Simulation summary

- Cu1 Si1 Sr1 in P6₃/mmc, #194: DFT-r2SCAN mean atomic volume 23 Å³/atom
- Au1 Ta4 in I4/m, #87: HISS mean atomic volume 18 Å³/atom
- As1 B1 In4 P4 in I4̄m2, #119, at 1 GPa: DFT-r2SCAN (remark: without LO-TO splitting) highest phonon wavenumber at q = 0 (without LO–TO splitting) 585 cm^-1
- Pt2 Sr1 Y1 in Amm2, #38: BLYP mean atomic volume 26 Å³/atom
- Hf1 Se2 in R3̄m, #166, at 2 GPa: DFT (LDA) (remark: doubtful: the gap is so narrow that the bands may be crossed or inverted) computed band gap 0.0 eV [experiment: Hf1 Se2 (1T) at ambient pressure: band gap 1.1 eV (indirect)]
- Ag1 Au2 I1 Se3 Te1 in Cm, #8, +1.5% uniaxial strain along [001]: RS-DDH computed band gap 1.3 eV
- Hg1 Mg1 Te3 Zn1 in Pmm2, #25: DFT-HSE06 computed band gap 1.4 eV
- Ge3 Se1 Sn2 Te4 in Imm2, #44: DFT-r2SCAN minimum optical phonon frequency ω_min at the Γ point (imaginary modes negative) -52.17 cm^-1
- La4Ti3O12 in R-3, +1.5% biaxial strain in the (0001) plane: DFT-PBEsol ε_s 78
- Lu1 Sn1 Ti1 in P4/nmm, #129: DFT-r2SCAN DOS within ~0.2 eV of E_F 0.800 states/eV per atom, direction-averaged Drude plasma frequency 2.498 eV, unscreened plasma energy in the basal plane 2.752 eV, c-axis Drude plasma frequency 1.890 eV, direction-averaged ρλ 23.63 10⁻¹⁶ Ω m², basal-plane ρλ 19.28 10⁻¹⁶ Ω m²
- Cd1 F6 Tl1 in P1̄, #2: DFT (LDA) DOS within ~0.2 eV of E_F 1.125 states/eV per atom
- Be4 Cd1 S5 in I4̄m2, #119: DFT-HSE06 (remark: doubtful) effective mass of electrons 0.44 m_0